First-principles data

r²SCAN+rVV10 on r²SCAN geometries gives one impact of a neutral 25 eV Xe atom on initially bare Si(100), with buckled dimers (p(2×2)), after adding 10.2 Cl per nm² (incident along the normal, on a line that passes 1.55 Å from Cl 0.7 Å below the top and 1.81 Å from Cl 1.9 Å below the top, slab at 0 K, at the moment of the greatest force on the projectile) (remark: not checked against measurements; one trajectory, not a mean) a potential energy referenced to the undisturbed surface and a distant projectile of 4.24 eV.